Simulation summary

The 119Sn Mössbauer spectrum of YFeSn2 (P-1) was studied in r²SCAN, where its ⟨δ⟩ relative to CaSnO3 or SnO2 equals 1.88 mm/s.

Within r²SCAN, 119Sn Mössbauer spectroscopy of Sc2CuSn6 (Cmmm) is found to have a ⟨δ⟩ relative to CaSnO3 or SnO2 of 2.17 mm/s.

Within r²SCAN, 119Sn Mössbauer spectroscopy of V12Sn3Sb (Pmmm) is found to have a ⟨δ⟩ relative to CaSnO3 or SnO2 of 1.43 mm/s.

Within r²SCAN, 119Sn Mössbauer spectroscopy of LaNi2Sn2 (P2_1/m) is found to have a ⟨δ⟩ relative to CaSnO3 or SnO2 of 1.71 mm/s.